Formula & Case & Functional & Remark & log10 of the uptake selectivity for W(110) over Si₃N₄ (ratio of rates) at 150 °C & log10 of the uptake selectivity for W(110) over Si₃N₄ (ratio of rates) at 250 °C & log10 of the uptake selectivity for W(110) over Si₃N₄ (ratio of rates) at 350 °C \\
\hline
pristine W(110) compared with an amorphous Si₃N₄ surface carrying 4.3 NH₂ and 4.3 NH groups per nm² & initial uptake of tris(acetylacetonato)ruthenium with no inhibitor, partial pressure of the precursor: 10 Pa & transition-state theory on r2SCAN+rVV10 (no better than guessing on published processes) & this method missed its lab check on sticking probabilities; first steps on ideal surfaces, not a film's selectivity; one patch of a glass that a learned potential made; the slab has a lower form; this approach missed its lab check on selectivity; uptake on W(110) may be too high & 14.2 & 13.0 & 12.1 \\